Computed values

Within SevenNet-0 (machine-learned potential), orthorhombic Ni2Hf3Si3 (space group Cmcm) (ε_biax = +1.6% in the (010) plane, all other strains zero) is found to have an energy difference ΔE with respect to the unstrained lattice of 8.325 meV per atom and a mean in-plane stress σ_∥ (positive = tensile) of 5.220 GPa. Within PET-OMat-S (machine-learned potential), SiO2 (space group P6222) (-2.4% biaxial strain in the (10-10) plane) is found to have an energy difference ΔE with respect to the unstrained lattice of 10.54 meV per atom and a mean in-plane stress σ_∥ (positive = tensile) of -4.966 GPa.